Calculations on Si in place of one W atom 3.1 Å below the Si-terminated tetragonal WSi2(112) surface (Si moves off-site on relaxation) with rev-vdW-DF2 (remark: this method missed its lab check on pure metals; a host atom moved far off its site) yield a substitution energy of Si for W relative to bulk Si and bulk W of 2.86 eV and a segregation energy relative to the equivalent site 5.1 Å below the surface (negative if this site is favored) of -0.64 eV.

With BEEF-vdW on rescaled rev-vdW-DF2 geometries, we obtain for C in place of one Ni atom 1.4 Å below the Al-terminated NiAl(100) surface (C relaxes off the site) (remark: the same calculation in rev-vdW-DF2 missed its lab check on pure metals; the clean slab may be magnetic) a substitutional incorporation energy of C from CH₄ gas, with 2 H₂ released and the displaced Ni placed in ferromagnetic solid Ni of 2.16 eV.

Calculations on one Rh dopant at a first-layer Ir lattice site of the Ir(111) slab with rev-vdW-DF2 (remark: this method missed its lab check on pure metals) yield a substitution energy of Rh for Ir relative to bulk Rh and bulk Ir of -0.13 eV and a segregation energy relative to the equivalent site 4.4 Å below the surface (negative if this site is favored) of -0.04 eV.

Calculations on one As dopant at a first-layer Cu lattice site of the Cu(111) slab with RPBE on rescaled rev-vdW-DF2 geometries (remark: the same calculation in rev-vdW-DF2 missed its lab check on pure metals) yield a ΔE for host + AsH₃(g) → host with As in place of one Cu + 3/2 H₂(g) + Cu(s) of -1.09 eV and a segregation energy relative to the equivalent site 4.1 Å below the surface (negative if this site is favored) of -0.99 eV.

With r2SCAN+rVV10 on rescaled rev-vdW-DF2 geometries, we obtain for one oxygen atom incorporated on the silicon sublattice of TiSi at 3.4 Å below the Si/Ti-terminated (210) face (axes b < c < a, O relaxes off the site) (remark: the same calculation in rev-vdW-DF2 missed its lab check on pure metals) an O_Si defect formation energy with chemical potentials from gas-phase H₂O minus H₂ for O and the elemental solid for Si of 0.21 eV and a segregation energy relative to the equivalent site 5.0 Å below the surface (negative if this site is favored) of -0.38 eV.

Calculations on Ge_Mo in MoSi₂(101̄1) (hexagonal, Si termination, site depth 1.2 Å) (Ge moves off-site on relaxation) with RPBE on rescaled rev-vdW-DF2 geometries (remark: the same calculation in rev-vdW-DF2 missed its lab check on pure metals) yield a substitution energy of Ge for Mo relative to bulk Ge and bulk Mo of 2.15 eV and a segregation energy relative to the equivalent site 4.6 Å below the surface (negative if this site is favored) of -2.42 eV.

With PBEsol on r2SCAN geometries, we obtain for an Ta atom occupying an W site in amorphous WSi₂ (arithmetic mean over sites) (remark: not checked against measurements; a learned potential made the glass) a substitutional formation energy referenced to bulk Ta and bulk W of -0.40 eV.

With rev-vdW-DF2, we obtain for a single Cl-for-Si substitution in the terminating Si plane of ZrSi₂(021) (axes c < a < b, Cl relaxes off the site) (remark: this method missed its lab check on pure metals) an E_f(Cl_Si) vs. HCl(g) − 0.5 H₂(g) and solid Si of -1.81 eV and a segregation energy relative to the equivalent site 5.6 Å below the surface (negative if this site is favored) of -3.72 eV.

With RPBE on rescaled rev-vdW-DF2 geometries, we obtain for Cl in place of one Si atom 1.5 Å below the Si-terminated CoSi2(111) surface (remark: the same calculation in rev-vdW-DF2 missed its lab check on pure metals; the thin clean slab is slightly more stable with its upper planes slid; metastable, as the impurity lies over 1 eV lower away from the site) an E_f(Cl_Si) vs. HCl(g) − 0.5 H₂(g) and solid Si of 3.73 eV and a segregation energy relative to the equivalent site 6.1 Å below the surface (negative if this site is favored) of 0.11 eV.

Calculations on O substituting for one Sc atom at a depth of 0.2 Å in Al/Sc-terminated Al₃Sc(111) (O moves off-site on relaxation) with r2SCAN+rVV10 on rescaled rev-vdW-DF2 geometries (remark: the same calculation in rev-vdW-DF2 missed its lab check on pure metals; metastable, as a structure with a displaced host atom lies lower) yield an O_Sc defect formation energy with chemical potentials from gas-phase H₂O minus H₂ for O and the elemental solid for Sc of 0.59 eV and a segregation energy relative to the equivalent site 4.9 Å below the surface (negative if this site is favored) of -1.34 eV.

With RPBE on rescaled rev-vdW-DF2 geometries, we obtain for Sn_Ru in Ru(0001) (site depth 2.1 Å) (remark: the same calculation in rev-vdW-DF2 missed its lab check on pure metals) a ΔE_sub for host + α-Sn(s) → Sn-substituted host + Ru(s) of 0.85 eV and a segregation energy relative to the equivalent site 4.2 Å below the surface (negative if this site is favored) of 0.01 eV.

Calculations on W in place of one Si atom 0.4 Å below the Sc-terminated ScSi(010) surface (axes c < a < b) with r2SCAN+rVV10 on rescaled rev-vdW-DF2 geometries (remark: the same calculation in rev-vdW-DF2 missed its lab check on pure metals) yield a substitution energy of W for Si relative to bulk W and bulk Si of 3.88 eV.

With RPBE on rescaled rev-vdW-DF2 geometries, we obtain for one I dopant at a first-layer Pd lattice site of the Pd(111) slab (I moves off-site on relaxation) (remark: the same calculation in rev-vdW-DF2 missed its lab check on pure metals) an E_f(I_Pd) vs. HI(g) − 0.5 H₂(g) and solid Pd of -0.77 eV and a segregation energy relative to the equivalent site 4.5 Å below the surface (negative if this site is favored) of -1.60 eV.

With r2SCAN+rVV10 on rescaled rev-vdW-DF2 geometries, we obtain for the Ag_Nb defect 0.7 Å beneath the Si-terminated (101̄2) surface of NbSi₂ (remark: the same calculation in rev-vdW-DF2 missed its lab check on pure metals; a host atom moved far off its site) a substitution energy of Ag for Nb relative to bulk Ag and bulk Nb of 2.08 eV and a segregation energy relative to the equivalent site 4.1 Å below the surface (negative if this site is favored) of -1.80 eV.

With BEEF-vdW on rescaled rev-vdW-DF2 geometries, we obtain for Sn in place of one Al atom 5.3 Å below the Al-terminated Al3Ta(110) surface (remark: the same calculation in rev-vdW-DF2 missed its lab check on pure metals) a ΔE_sub for host + α-Sn(s) → Sn-substituted host + Al(s) of 1.24 eV.

With RPBE on rescaled rev-vdW-DF2 geometries, we obtain for Mo_Rh in Rh(111) (site depth 4.3 Å) (remark: the same calculation in rev-vdW-DF2 missed its lab check on pure metals) a substitution energy of Mo for Rh relative to bulk Mo and bulk Rh of -0.98 eV.